PtSTe (space group P3m1), at 0.5 GPa by r2SCAN+D3(BJ) → lattice constant a 3.822 Å, lattice constant c 4.885 Å, density 9.533 g/cm³, mean distance to the nearest neighbour 2.537 Å, shortest distance from S to its first shell of neighbours 2.496 Å, longest distance from S to its first shell of neighbours 2.496 Å
Ge₂VSbTe₅ (space group No. 156) by rev-vdW-DF2 → lattice constant a 4.160 Å, lattice constant c 16.67 Å, density 6.354 g/cm³, mean distance to the nearest neighbour 2.876 Å
CdS (space group P3m1), +3% biaxial strain in the (0001) plane by r2SCAN → lattice constant a 4.287 Å, lattice constant c 33.01 Å, density 4.567 g/cm³, mean distance to the nearest neighbour 2.562 Å, shortest distance from S to its first shell of neighbours 2.559 Å, longest distance from S to its first shell of neighbours 2.584 Å [measured: unstrained CdS (greenockite, P63mc): density = 4.9 g/cm³ (298 K)]
TaLiF₃ (space group No. 194), -0.8% uniaxial strain along [1-100] by PBEsol → lattice constant a 5.448 Å, lattice constant c 6.604 Å, density 4.756 g/cm³, mean distance to the nearest neighbour 1.874 Å, shortest distance from Li to its first shell of neighbours 1.809 Å, longest distance from Li to its first shell of neighbours 1.811 Å
MoWS₂Se₂, nanosheet by PBEsol → lattice constant a 3.204 Å, lattice constant b 5.547 Å, mean distance to the nearest neighbour 2.434 Å, height between the outermost atoms 3.370 Å, shortest distance from W to its first shell of neighbours 2.400 Å, longest distance from W to its first shell of neighbours 2.520 Å
SiGe (space group No. 51), at 6 GPa by PBEsol → lattice constant a 3.844 Å, lattice constant b 3.856 Å, lattice constant c 5.430 Å, density 4.156 g/cm³, mean distance to the nearest neighbour 2.338 Å, shortest distance from Si to its first shell of neighbours 2.319 Å
SnGe₄SiN₈ (space group No. 12), -1.2% biaxial strain in the (010) plane by PBE → lattice constant a 10.12 Å, lattice constant b 5.932 Å, lattice constant c 5.882 Å, density 6.309 g/cm³, mean distance to the nearest neighbour 1.937 Å, shortest distance from Sn to its first shell of neighbours 2.090 Å
AgW₃ (space group No. 65), at 4.5 GPa by r2SCAN → lattice constant a 3.180 Å, lattice constant b 4.396 Å, lattice constant c 9.127 Å, density 17.17 g/cm³, mean distance to the nearest neighbour 2.712 Å